- rhombohedral perovskite LaGaO3: DFT-PBEsol formation energy per atom -2.81 eV per atom